RuH2(PF3)4(ads) → RuH2(PF3)3(ads) + PF3(ads) on RuAl(100) (Al termination, Al precoverage 14.9 nm⁻²), 1.61 nm² cell by rev-vdW-DF2 (remark: the layer is metastable) → length of the breaking Ru-P bond in the transition state 2.71 angstrom, modulus of the imaginary harmonic frequency of the transition structure on a rigid slab 130 cm⁻¹, Q_ads^TS (Bader, net) -0.89 e, zero-point energy correction to the forward activation energy -0.09 eV